Calculated properties

We ran HSEsol on Mg on Si's site next to interstitial F in 4H-SiC in P63mc (in its lowest form at each charge) (remark: not checked against measurements) and found that its V_rel (q = -1, EF = VBM) is 15.6 Å^3, its relaxation volume of the defect with charge -1, electron chemical potential at the CBM is 15.2 Å^3, its dE_f/dε_∥ ((001) biaxial strain, tension positive, charge state -1, EF = E_VBM) is -289 meV/%, its lowest slope of formation energy vs. tensile strain among defect orientations, uniaxial stress along [100], charge -1, Fermi level at the valence band maximum is -115 meV/% and its formation energy change per unit tensile strain under [100] uniaxial stress, highest value over orientations, q = -1, EF at the valence band maximum is -113 meV/%.
We ran r²SCAN (VASP) on substitutional O on the Ge site at the I3 (T2) (0001) stacking fault in hexagonal Ge in P6₃/mmc (defect charge of 0) and found that its relaxation volume far from the fault is -12.6 Å^3.
When F on O's site next to S on O's site in monoclinic HfO2 in P21/c (in its lowest form at each charge) is calculated with r²SCAN (remark: not checked against measurements), the V_rel (q = +1, EF = VBM) is 2.9 Å^3, the relaxation volume of the defect with charge +1, electron chemical potential at the CBM is 3.8 Å^3, the dE_f/dε_∥ ((001) biaxial strain, tension positive, charge state +1, EF = E_VBM) is -260 meV/% and the dE^f/dε under [100] uniaxial tension, charge state +1, EF = EV is 11 meV/%.
When Te on the As site complexed with the Ga vacancy (Te_As–V_Ga) in zinc-blende AsGa in F4̄3m (global-minimum configuration found for each charge state) is calculated with HSE, the V_rel (q = -2, EF = VBM) is -5.5 Å^3, the relaxation volume of the defect with charge -2, electron chemical potential at the CBM is -43.0 Å^3, the dE_f/dε_∥ ((001) biaxial strain, tension positive, charge state -2, EF = E_VBM) is 29 meV/%, the lowest slope of formation energy vs. tensile strain among defect orientations, uniaxial stress along [110], charge -2, Fermi level at the valence band maximum is 9 meV/% and the formation energy change per unit tensile strain under [110] uniaxial stress, highest value over orientations, q = -2, EF at the valence band maximum is 19 meV/%.
When Ca on the Al site complexed with Zn on the Al site (Ca_Al–Zn_Al) in corundum (Al₂O₃) (global-minimum configuration found for each charge state) is calculated with HSE (remark: not checked against measurements), the V_rel (q = -1, EF = VBM) is 17.4 Å^3 and the relaxation volume of the defect with charge -1, electron chemical potential at the CBM is 9.2 Å^3.
We ran r²SCAN on Be on the Al site complexed with Be on the Al site (Be_Al–Be_Al) in wurtzite AlN in P6₃mc (global-minimum configuration found for each charge state) (remark: not checked against measurements) and found that its V_rel (q = -1, EF = VBM) is -6.1 Å^3, its relaxation volume of the defect with charge -1, electron chemical potential at the CBM is -12.8 Å^3, its dE_f/dε_∥ ((001) biaxial strain, tension positive, charge state -1, EF = E_VBM) is 59 meV/%, its lowest slope of formation energy vs. tensile strain among defect orientations, uniaxial stress along [100], charge -1, Fermi level at the valence band maximum is 21 meV/% and its formation energy change per unit tensile strain under [100] uniaxial stress, highest value over orientations, q = -1, EF at the valence band maximum is 22 meV/%.